First-principles data

At the r2SCAN level, K2Cd2SnTe4 (C2/m) (remark: doubtful) shows a conduction-band effective mass of 0.31 m0.

According to r2SCAN, Sc3N (R-3c) has an atomic volume of 18.1 Å³ per atom.

According to MACE-MPA-0 (machine-learned potential), La3P2S (P-3m1) (remark: without LO-TO splitting) has a highest Γ-point phonon frequency of 254 cm-1.

According to B3PW91, In3Ga2AlAs6 (Pmm2) has a computed energy band gap of 1.25 eV.